DFT (r2SCAN) gives the scandium gallium aluminum oxide ScGa2AlO6 (space group C2/c) an unsigned quadrupole coupling constant (QCC) of Ga of 17.3 MHz, a position of the highest-frequency peak in the gallium NQR spectrum of 8.80 MHz, a Vzz at the Al nucleus of -2.05 ×10²¹ V/m², an EFG asymmetry parameter η at the Al site of 0.35, an unsigned quadrupole coupling constant (QCC) of Al of 7.25 MHz and a position of the highest-frequency peak in the aluminum NQR spectrum of 2.13 MHz.
DFT (r2SCAN) gives the barium aluminum niobium oxide Ba4AlNbO8 (space group Cmmm) an unsigned quadrupole coupling constant (QCC) of Nb of 7.99 MHz and a position of the highest-frequency peak in the niobium NQR spectrum of 1.33 MHz.
DFT (r2SCAN) predicts that the lithium calcium yttrium sulfide LiCaYS3 (space group C2/m) has an unsigned quadrupole coupling constant (QCC) of Ca of 1.36 MHz, a position of the highest-frequency peak in the calcium NQR spectrum of 0.280 MHz, a Vzz at the Y nucleus of 0.41 ×10²¹ V/m² and an EFG asymmetry parameter η at the Y site of 0.47.
DFT (r2SCAN) gives Ca2ZrNi9 intermetallic (space group R-3m) an unsigned quadrupole coupling constant (QCC) of Zr of 38.5 MHz and a position of the highest-frequency peak in the zirconium NQR spectrum of 11.6 MHz.